Calculations on ethanethiol on the clean Mo(110) surface (coverage 0.89 per nm², intact) with r²SCAN+rVV10 (remark: at best metastable, as a reacted form is lower in r2SCAN+rVV10) yield a net Bader charge on the adsorbate of -0.21 e and a work function change on adsorption of -0.91 eV.
Calculations on S substituting for Al at the coincidence interface of Al3Sc(111) with N-terminated WC-type TaN(0001) (one solute atom per 0.87 nm², matched at 1:4 surface cells, rotated by 0°, TaN strained by -1.6% and -1.6%) with DFT (r2SCAN) (remark: not checked against measurements; an idealized interface, with no sites tried inside the TaN) yield a segregation energy from a substitutional site in bulk Al3Sc (negative if bound) (most stable site) of -0.68 eV.
Calculations on gaseous Al(CF3) (name: (trifluoromethyl)aluminium) with ωB97M-V//ωB97X-D3(BJ) yield a vertical ionization energy of 9.00 eV and an adiabatic ionization energy of 8.62 eV.
With RPBE ΔSCF on r²SCAN+rVV10 geometries, we obtain for an I atom (bonded to 3 Cu of the surface; one of 4 alike) of reacted GeI4 (split into GeI (on Cu) and 3 × I (on Cu)) on bare Cu(111) slab (coverage 1.14 per nm²) (remark: its lab check passed, but had no case like this; other products may be lower) a core-level I 3d5/2 binding energy (from the Fermi level, calibrated to one measured line) of 619.41 eV.
Calculations on an O vacancy with added H and F near the interface of amorphous HfO2 on amorphous InGa3Zn2O8 (0.7 Å into the amorphous InGa3Zn2O8 from interface 1) with hybrid DFT (HSE06) (remark: one site in one model; a nearby site is lower; a lower state of another sort isn't counted; a lower structure may be missing; not checked against measurements) yield a binding energy (positive if bound) relative to a free H atom and a free F atom (charge +2 before and after) of 7.08 eV, a binding energy (positive if bound) relative to a free H atom and a free F atom (Fermi level at the VBM of amorphous InGa3Zn2O8) of 7.08 eV, a binding energy (positive if bound) relative to a free H atom and a free F atom (Fermi level at mid-gap of amorphous InGa3Zn2O8) of 7.08 eV and a binding energy (positive if bound) relative to a free H atom and a free F atom (Fermi level at the CBM of amorphous InGa3Zn2O8) of 7.08 eV.
With TASK, we obtain for an O vacancy with 2 N in place of 2 O beside it near the interface of amorphous SiO2 on amorphous InGaZnO4 (model 2) (3.2 Å into the amorphous InGaZnO4 from interface 1) (remark: one site in one model; a metastable level in HSE06; the glass itself may hold the carrier; a nearby site is lower; a lower state of another sort isn't counted; includes a wider rearrangement of the stack; the same calculation in HSE06 missed its lab check) a transition level above valence band of amorphous InGaZnO4 (+1/0) of 0.71 eV.
With LAK on r²SCAN geometries, we obtain for an O atom (neighbours Ga at 1.80 Å (which has 4 O), Ga at 1.83 Å (4 O), In at 2.22 Å (4 O); 3.0 Å from the defect) at an O vacancy (charge 0; the missing O was bonded to 1 In and 3 Ga; nearest metals In at 1.8 Å, Ga at 1.9 Å, Ga at 2.3 Å, Ga at 2.3 Å and Ga at 3.2 Å) in amorphous In-Ga oxide (In:Ga = 1:2) (remark: such values missed their lab check; a learned potential made the glass) a quadrupole coupling C_Q of ¹⁷O of 4.53 MHz and a field-gradient asymmetry η of 0.42.
Calculations on the gas-phase dissociation CH3Br⁻ (in loosely held pieces) → CH2Br⁻ + H with ωB97M-V//ωB97X-D3(BJ) (remark: not checked against measurements) yield a dissociation energy at 0 K of 3.82 eV.
Calculations on the reaction PF₃(g) + e⁻ → PF₂⁻(g) + F(g) with r²SCAN-D4//ωB97X-D3(BJ) (remark: not checked against measurements) yield a thermochemical threshold energy at 0 K of 4.93 eV.
With LDA on PBEsol geometries, we obtain for disorder due to antisite defects in Al₃Lu (Pm3̄m) (long-range order parameter 0.00, where 1 is ordered and 0 random) (remark: the lattice partly rebuilt itself on relaxing; a cell changed shape, which a film might not allow) a density of states at the Fermi level of 0.48 states/(eV atom) and an energy above the perfect crystal of 0.235 eV/atom.
With ωB97M-V//ωB97X-D3(BJ), we obtain for the gas-phase dissociation Ru(EtCp)Et(CO)⁺ → Ru(EtCp)(CO) + C2H5⁺ (remark: not checked against measurements) a dissociation energy at 0 K of 4.04 eV.
With harmonic transition-state theory on optB88-vdW//rev-vdW-DF2, we obtain for cleavage of chlorine from surface-bound SiHCl, with SiH and Cl both staying adsorbed, on tetragonal WSi₂(112) terminated by silicon (remark: the same calculation in rev-vdW-DF2 missed its lab check on barriers; a lower minimum than the products' lies just after the saddle) a log10 of the backward rate constant in s⁻¹ (300 °C, per site at unit coverages) of 7.4.